Computed values

monoclinic MnFe6 (C2/m), (001) facet, slab thickness = 16.9 Å | PBE (remark: doubtful) | work function: 4.18 eV
MnP-type PdGe (Pnma), (010) surface, 7.2 Å film | PBEsol | work function: 4.55 eV
Cu3Ni, (111) film, about 8 Å thick | PBEsol | work function: 4.97 eV
trigonal MnFeNi (P3m1), (11-20) facet, slab thickness = 3.6 Å | PBEsol (remark: doubtful) | work function: 4.56 eV